Task: estimate the r2SCAN meta-GGA result for ScZrB₂₄ (R3̄m).
Answer: bare conduction-electron plasma energy Ep 5.23 eV, lowest unscreened intraband plasma energy over electric-field directions 4.75 eV, lowest-energy plasmon 1.76 eV, transparency bandwidth above the plasmon resonance 0.00 eV, solar absorptance αs (opaque) 47 % and T_lum (film thickness 10 nm) 55 %

Q: What does r2SCAN+U give for LiNd2FeO6 (R-3)?
A: The electron effective mass m* is 3.00 m_e.

Q: What does r2SCAN meta-GGA give for Bi₇Ta₃O₁₈ (C2/m)?
A: The bulk modulus B is 85 GPa.

Task: estimate the r2SCAN meta-GGA result for La₂Ni₄GaAl (P3̄m1).
Answer: bulk modulus B 89 GPa

Task: estimate the r2SCAN meta-GGA result for MgIrPdGa (Pmmm).
Answer: bulk modulus B 170 GPa

Q: What does r2SCAN shifted to the HSE06 gap give for RbUO₃F (P2₁/m)?
A: The refractive index at 589 nm at 58° to the c axis is 1.89, the real part of the refractive index for E ∥ b at 589 nm is 1.92 and the n(589 nm) at 21° from the a axis is 1.96.

Q: What does r2SCAN+rVV10 give for Cs2Cd2AsP (P4mm)?
A: The effective mass of holes in the a–b plane is 0.36 m_e and the hole mass parallel to the c-axis is 4.2 m_e.

Task: estimate the r2SCAN meta-GGA result for Gd2Mg3Ni2 (Cmmm).
Answer: Vzz at the Gd nucleus 3.46 ×10²¹ V/m², asymmetry parameter of the electric field gradient at Gd 0.55, unsigned quadrupole coupling constant (QCC) of Gd 106 MHz, highest Gd NQR frequency 55.7 MHz, Vzz at the Ni nucleus 5.60 ×10²¹ V/m² and asymmetry parameter of the electric field gradient at Ni 0.78